Calculated properties

At the r2SCAN+rVV10 level, C22H18CdN8O8 in P-1 shows a N 2p orbital occupancy per atom of 3.2, an occupied N 2p band centre relative to the VBM of -5.26 eV, a H 1s orbital occupancy per atom of 0.7 and an occupied H 1s band centre relative to the VBM of -6.10 eV.
At the r2SCAN+U level, MnTiV2O6 in P1 shows a Mn 3d orbital occupancy per atom of 5.2, an occupied Mn 3d band centre relative to the VBM of -2.98 eV, a Ti 3d orbital occupancy per atom of 1.9, an occupied Ti 3d band centre relative to the VBM of -5.04 eV, a V 3d orbital occupancy per atom of 3.1 and an occupied V 3d band centre relative to the VBM of -2.54 eV.